{"formula": "C interstitial at the (2 -3 5)/(-1 0 -1) asymmetric GB (104°) of NiSi (MnP structure)", "case": "stability rank 2 (of 147 sites, from the most stable down) by ML interatomic potential, 0.79 solute atoms per nm² of area", "xc": "r2SCAN", "remark": "may depend on the cell's size", "shortest C-Si distance [Å]": 1.84, "Bader charge of the C solute [e]": -2.28, "Voronoi volume of the C solute [Å³]": 8.9}